Computed values

VNb$_{2}$Ta$_{2}$C$_{5}$ (R3m) ((0001)-plane biaxial strain: -0.75%) was studied in PBEsol, where its DOS within ~0.2 eV of E$_{F}$ equals 0.383 states/eV per atom and its average in-plane normal stress (+ tensile, − compressive) equals -4.641 GPa.
HfTa2SiC4 (P3m1) was studied in LAK, where its DOS within ~0.2 eV of E$_{F}$ equals 0.184 states/eV per atom.
GaIn$_{2}$Zr (I4/mmm) was studied in SCAN, where its DOS within ~0.2 eV of E$_{F}$ equals 0.284 states/eV per atom and its average v$_{F}$ equals 7.726 10⁵ m/s.
Within LDA, Ir$_{3}$ZrY$_{2}$ (P4/mmm) ((001)-plane biaxial strain: -1%) (remark: doubtful) is found to have a DOS within ~0.2 eV of E$_{F}$ of 0.441 states/eV per atom.
Within PBEsol, CaPdCuGa2 (I-4m2) (at 7.5 GPa) is found to have a DOS within ~0.2 eV of E$_{F}$ of 0.485 states/eV per atom.
Within r2SCAN, RhNb$_{2}$Ta$_{3}$ (P4/mmm) ((001)-plane biaxial strain: -1.5%) is found to have a DOS within ~0.2 eV of E$_{F}$ of 0.803 states/eV per atom, an E$_{strain}$ of 7.811 meV atom⁻¹ and an average in-plane normal stress (+ tensile, − compressive) of -4.838 GPa.
PtCo$_{4}$Fe (F$\bar{4}$3m) (at the lattice parameters of NbCo$_{4}$Pt) was studied in PBEsol, where its DOS within ~0.2 eV of E$_{F}$ equals 1.324 states/eV per atom, its spin polarization ratio near the Fermi energy equals -79.32 %, its G$_{H}$ equals 72.55 GPa, its aggregate Young's modulus Y (VRH) equals 193.1 GPa, its elastic modulus C$_{11}$ equals 275.6 GPa and its elastic modulus C$_{12}$ equals 148.0 GPa.
IrRu5 (Cmmm) was studied in TM, where its DOS within ~0.2 eV of E$_{F}$ equals 1.001 states/eV per atom.
NiOs$_{2}$W (P4/mmm) was studied in LDA, where its DOS within ~0.2 eV of E$_{F}$ equals 0.487 states/eV per atom and its average v$_{F}$ equals 5.500 10⁵ m/s.
HfTaV2C4 (C2/m) was studied in r2SCAN (remark: doubtful: the average over energy may be far from the value at the Fermi level itself, and can even change the other way), where its DOS within ~0.2 eV of E$_{F}$ equals 0.429 states/eV per atom.
Within HISS, Sr$_{2}$CuPBi (P2$_{1}$/m) is found to have a DOS within ~0.2 eV of E$_{F}$ of 0.364 states/eV per atom.
Within PBEsol, sudburyite (PdSb) (P63/mmc) is found to have a DOS within ~0.2 eV of E$_{F}$ of 0.468 states/eV per atom, an average v$_{F}$ of 7.624 10⁵ m/s, a polycrystalline Poisson's ratio ν (Hill average) of 0.371, an aggregate compressional wave velocity V$_{P}$ of 4.230 km/s, a transverse elastic wave velocity in the polycrystal of 1.916 km/s and a Debye characteristic temperature from elastic data of 236.3 K.